Simulation summary

Q: What does one-shot HSE06 on r2SCAN+rVV10 orbitals and geometries give for a freestanding (001)-oriented HfO2 thin film 6 cation layers thick, cut from the ferroelectric orthorhombic Pca2_1 phase (polar axis along c, 1×2 supercell (52 Å²) with 2 OH⁻ adsorbed on the positive surface and 2 H⁺ on the negative surface, 1 Ba substituting for Hf and 1 oxygen vacancy, dopants in the outermost cation layer of the negative polar surface) (remark: the same calculation in r2SCAN+rVV10 missed its lab check; the doped film is only metastable with the dopants in the middle; includes a lasting rearrangement of the host with the dopants in the middle)?
A: The segregation energy from the film's middle (negative if favorable) is -2.725 eV per Ba.